Computed values

| Compound | Symmetry | Functional | Result |
|---|---|---|---|
| Mg3PtIn | C2/m, No. 12 | DFT (r2SCAN) | ⟨V_Bader⟩(Mg) 7.4 Å^3; ⟨V_Bader⟩(Pt) 39.5 Å^3; ⟨V_Bader⟩(In) 40.4 Å^3 |
| CaPdIO6 | P-31c | DFT (r2SCAN) | ⟨V_Bader⟩(Ca) 12.4 Å^3; ⟨V_Bader⟩(Pd) 12.8 Å^3; ⟨V_Bader⟩(I) 8.6 Å^3; ⟨V_Bader⟩(O) 14.2 Å^3 |
| Ca3PtAl3Ge2 | P-62m, No. 189 | DFT (r2SCAN) | ⟨V_Bader⟩(Ca) 13.3 Å^3; ⟨V_Bader⟩(Pt) 38.5 Å^3; ⟨V_Bader⟩(Al) 12.3 Å^3; ⟨V_Bader⟩(Ge) 33.3 Å^3 |
| SmCdGa | P-62m | DFT (r2SCAN) | ⟨V_Bader⟩(Sm) 20.7 Å^3; ⟨V_Bader⟩(Cd) 23.5 Å^3; ⟨V_Bader⟩(Ga) 24.4 Å^3 |
| Sc6HfZr5 | C2/m | DFT (r2SCAN) | ⟨V_Bader⟩(Sc) 15.7 Å^3; ⟨V_Bader⟩(Hf) 35.6 Å^3; ⟨V_Bader⟩(Zr) 30.8 Å^3 |
| MgPt3Cu2 | Cmmm | DFT (r2SCAN) | ⟨V_Bader⟩(Mg) 5.0 Å^3; ⟨V_Bader⟩(Pt) 19.5 Å^3; ⟨V_Bader⟩(Cu) 10.6 Å^3 |
| Cs3Al2Bi3 | P2_1/m, No. 11 | r²SCAN+rVV10 | ⟨V_Bader⟩(Cs) 41.0 Å^3; ⟨V_Bader⟩(Al) 14.1 Å^3; ⟨V_Bader⟩(Bi) 54.3 Å^3 |
| VTeF2 | P2/c, No. 13 | r²SCAN+U+rVV10 | ⟨V_Bader⟩(V) 11.0 Å^3; ⟨V_Bader⟩(Te) 35.3 Å^3; ⟨V_Bader⟩(F) 13.7 Å^3 |
| Na3U2PuS6 | C2/m, No. 12 | DFT (r2SCAN) | ⟨V_Bader⟩(Na) 9.5 Å^3; ⟨V_Bader⟩(U) 21.0 Å^3; ⟨V_Bader⟩(Pu) 21.0 Å^3; ⟨V_Bader⟩(S) 32.5 Å^3 |
| LaPtAg | Cmcm, No. 63 | DFT (r2SCAN) | ⟨V_Bader⟩(La) 21.0 Å^3; ⟨V_Bader⟩(Pt) 24.8 Å^3; ⟨V_Bader⟩(Ag) 24.5 Å^3 |
| Mg3Ag4Ga | Immm, No. 71 | DFT (r2SCAN) | ⟨V_Bader⟩(Mg) 6.3 Å^3; ⟨V_Bader⟩(Ag) 23.7 Å^3; ⟨V_Bader⟩(Ga) 28.6 Å^3 |
| NiAl2S4 | P4_122, No. 91 | DFT (r2SCAN) | ⟨V_Bader⟩(Ni) 10.2 Å^3; ⟨V_Bader⟩(Al) 5.0 Å^3; ⟨V_Bader⟩(S) 25.5 Å^3 |
| NaCdMnCl5 | C2/c, No. 15 | r²SCAN+U+rVV10 | ⟨V_Bader⟩(Na) 11.0 Å^3; ⟨V_Bader⟩(Cd) 16.0 Å^3; ⟨V_Bader⟩(Mn) 13.9 Å^3; ⟨V_Bader⟩(Cl) 32.7 Å^3 |
| K2Mg3H8 | C2/m, No. 12 | DFT (r2SCAN) | ⟨V_Bader⟩(K) 22.7 Å^3; ⟨V_Bader⟩(Mg) 6.0 Å^3; ⟨V_Bader⟩(H) 15.5 Å^3 |
| ZnInGa6 | P4/mmm, No. 123 | DFT (r2SCAN) | ⟨V_Bader⟩(Zn) 15.6 Å^3; ⟨V_Bader⟩(In) 21.2 Å^3; ⟨V_Bader⟩(Ga) 18.5 Å^3 |
| Mo3CrB4 | Imm2, No. 44 | DFT (r2SCAN) | ⟨V_Bader⟩(Mo) 12.5 Å^3; ⟨V_Bader⟩(Cr) 9.1 Å^3; ⟨V_Bader⟩(B) 8.2 Å^3 |
| Ba2FeO3F | P4/nmm, No. 129 | r²SCAN+U | ⟨V_Bader⟩(Ba) 23.1 Å^3; ⟨V_Bader⟩(Fe) 8.3 Å^3; ⟨V_Bader⟩(O) 13.5 Å^3; ⟨V_Bader⟩(F) 16.2 Å^3 |
| Ca2PdZn16 | R3m, No. 160 | DFT (r2SCAN) | ⟨V_Bader⟩(Ca) 13.9 Å^3; ⟨V_Bader⟩(Pd) 19.2 Å^3; ⟨V_Bader⟩(Zn) 15.8 Å^3 |
| Y3RuIn | Fmmm, No. 69 | DFT (r2SCAN) | ⟨V_Bader⟩(Y) 18.7 Å^3; ⟨V_Bader⟩(Ru) 33.2 Å^3; ⟨V_Bader⟩(In) 38.5 Å^3 |
| RbVO3 | Pbcm, No. 57 | DFT (r2SCAN) | ⟨V_Bader⟩(Rb) 25.1 Å^3; ⟨V_Bader⟩(V) 7.7 Å^3; ⟨V_Bader⟩(O) 17.7 Å^3 |
| Nb3W(PO4)6 | R3, No. 146 | r²SCAN+U | ⟨V_Bader⟩(Nb) 8.9 Å^3; ⟨V_Bader⟩(W) 13.3 Å^3; ⟨V_Bader⟩(P) 2.8 Å^3; ⟨V_Bader⟩(O) 16.4 Å^3 |
| Li2TeO4 | P4_122, No. 91 | DFT (r2SCAN) | ⟨V_Bader⟩(Li) 3.1 Å^3; ⟨V_Bader⟩(Te) 8.8 Å^3; ⟨V_Bader⟩(O) 15.2 Å^3 |
| Pu2O3 | Ia-3, No. 206 | r²SCAN+U | ⟨V_Bader⟩(Pu) 19.7 Å^3; ⟨V_Bader⟩(O) 15.0 Å^3 |
| Mg2Pt2Zn3 | C2/m, No. 12 | DFT (r2SCAN) | ⟨V_Bader⟩(Mg) 5.5 Å^3; ⟨V_Bader⟩(Pt) 26.6 Å^3; ⟨V_Bader⟩(Zn) 13.7 Å^3 |